Calculated properties

Calculations on the (111̄) face of AgAuSe (C2/m, no. 12) with the study of adsorption in HSE06 (starting from r²SCAN's structures) yield a HSE06 ΔE_ads(O) of 2.69 eV, a HSE06 ΔE_ads(S) of 0.87 eV and a HSE06 adsorption energy difference ΔE_O* − ΔE_S* of 1.82 eV.
With the study of adsorption in HSE06 (starting from r²SCAN's structures), we obtain for the (100) face of KTa₂Mo₂Si₈N₁₆ (Amm2, no. 38) a HSE06 ΔE_ads(O) of 3.08 eV.
Calculations on the (010) face of La₄Pt₉Ga₂₄ (C2/m, no. 12) with the study of adsorption in HSE06 (starting from r²SCAN's structures) yield a HSE06 ΔE_ads(O) of -0.86 eV.
With the study of adsorption in HSE06 (starting from r²SCAN's structures), we obtain for the (001) face of Mg₄Ta₆Mo₆Zn₂C₉ (C2/m, no. 12) a HSE06 ΔE_ads(O) of -0.84 eV.
With the study of adsorption in HSE06 (starting from r²SCAN's structures), we obtain for the (0001) surface of V2Cd2C (P-3m1) a HSE06 ΔE_ads(O) of 1.91 eV.
Calculations on the (110) surface of ZnIn2SnN4 (Pmn21) with the study of adsorption in HSE06 (starting from r²SCAN+rVV10's structures) yield a HSE06 ΔE_ads(O) of 2.40 eV.
With the study of adsorption in HSE06 (starting from r²SCAN's structures), we obtain for the (100) face of KTiW₃Si₈N₁₆ (Amm2, no. 38) a HSE06 ΔE_ads(O) of 3.08 eV.
Calculations on the (0001) face of Sc₂Ta₃Hg₂C₄ (R3̄m, no. 166) with the study of adsorption in HSE06 (starting from r²SCAN's structures) yield a HSE06 ΔE_ads(O) of 1.82 eV.
Calculations on the (010) surface of Ta11Ru6Hg2 (Cmmm) with the study of adsorption in HSE06 (starting from r²SCAN's structures) yield a HSE06 ΔE_ads(O) of 2.51 eV.
Calculations on the (211) face of Nb₃Ag (Pm3̄n, no. 223) with the study of adsorption in HSE06 (starting from r²SCAN's structures) yield a HSE06 ΔE_ads(O) of -2.86 eV.
Calculations on the (100) face of In₃AlP₄ (P4̄3m, no. 215) with the study of adsorption in HSE06 (starting from r²SCAN's structures) yield a HSE06 ΔE_ads(O) of 0.24 eV, a HSE06 ΔE_ads(S) of 0.22 eV and a HSE06 adsorption energy difference ΔE_O* − ΔE_S* of 0.02 eV.
Calculations on the (001) surface of TiAg6Al2 (I4/mmm) with the study of adsorption in HSE06 (starting from r²SCAN's structures) yield a HSE06 ΔE_ads(O) of 1.20 eV.
With the study of adsorption in HSE06 (starting from r²SCAN's structures), we obtain for the (001) surface of V16Cd8C11 (P2/m) a HSE06 ΔE_ads(O) of 1.78 eV.
Calculations on the (110) face of BaSiAs₂ (I4̄2d, no. 122) with the study of adsorption in HSE06 (starting from r²SCAN's structures) yield a HSE06 ΔE_ads(O) of -1.02 eV, a HSE06 ΔE_ads(S) of -0.99 eV and a HSE06 adsorption energy difference ΔE_O* − ΔE_S* of -0.03 eV.
Calculations on the (013) surface of MgAg6Al2 (Immm) with the study of adsorption in HSE06 (starting from r²SCAN's structures) yield a HSE06 ΔE_ads(O) of -0.71 eV.
With the study of adsorption in HSE06 (starting from r²SCAN's structures), we obtain for the (001) surface of AgZn2InSe4 (I-42m) a HSE06 ΔE_ads(O) of 2.51 eV, a HSE06 ΔE_ads(S) of 0.95 eV and a HSE06 adsorption energy difference ΔE_O* − ΔE_S* of 1.56 eV.